Simulation summary

compound; system; theory; remark; minimum bond length from adsorbed-species iridium to surface zinc [angstrom]; minimum bond length from adsorbed-species chlorine to surface zinc [angstrom]; maximum Ir–C bond distance in the adsorbate [angstrom]; maximum C–O bond distance in the adsorbate [angstrom]; r(Ir–Cl) within the adsorbate [angstrom]
IrCl(CO)3 adsorbed on the Ir(111) surface precovered with 15.5 × 10^14 Zn atoms/cm²; slab cell with a surface area of 1.03 nm²; rev-vdW-DF2; it may split as it lands; 2.78; 2.41; 1.93; 1.16; 2.48